| Compound | Space group | Case | Theory | Remark | Calculated energy gap between occupied and unoccupied states [eV] |
|---|---|---|---|---|---|
| M-yttrium tantalate | - | carbon-for-oxygen substitution (3-fold site), 6.25% C | BEEF-vdW | - | 1.164 |
| In3PAs2 | Pm | Fe substituting for In (site 3 of 6), 16.7% Fe | PBEsol+U | doubtful: the moment doesn't fit the electron count, so bands are partly filled on this k-mesh | 0.000 |